Simulation summary

wurtzite AlN (P63mc), Au on Al's site, charge -2, no free-carrier scattering, 1e20 defects/cm³ / HSE06 (partly with r2SCAN force constants) + T-matrix and Boltzmann transport (remark: the same calculation in r2SCAN missed its lab check on dopants that give free carriers; from a small supercell, whose images affect the defect strongly) / average inverse relaxation time for phonon-defect scattering at 2 THz (mass term only): 9.3 ns⁻¹ / average inverse relaxation time for phonon-defect scattering at 3 THz (mass term only): 200 ns⁻¹ / average inverse relaxation time for phonon-defect scattering at 4 THz (mass term only): 490 ns⁻¹ / average inverse relaxation time for phonon-defect scattering at 6 THz (mass term only): 82 ns⁻¹ / average inverse relaxation time for phonon-defect scattering at 8 THz (mass term only): 57 ns⁻¹ / average inverse relaxation time for phonon-defect scattering at 12 THz (mass term only): 77 ns⁻¹
3C-SiC, Si-site La, charge state q = 0, spin S = 1/2, defect density 1×10²⁰ cm⁻³ / HSE06 (partly with r2SCAN force constants) + T-matrix and Boltzmann transport (remark: the same calculation in r2SCAN missed its lab check; leaves out scattering by the defect's spin or reorientation; from a small supercell, whose images affect the defect strongly) / average inverse relaxation time for phonon-defect scattering at 2 THz (mass term only): 1.4 ns⁻¹ / average inverse relaxation time for phonon-defect scattering at 3 THz (mass term only): 13 ns⁻¹ / average inverse relaxation time for phonon-defect scattering at 4 THz (mass term only): 120 ns⁻¹ / average inverse relaxation time for phonon-defect scattering at 6 THz (mass term only): 240 ns⁻¹ / average inverse relaxation time for phonon-defect scattering at 8 THz (mass term only): 75 ns⁻¹ / average inverse relaxation time for phonon-defect scattering at 12 THz (mass term only): 61 ns⁻¹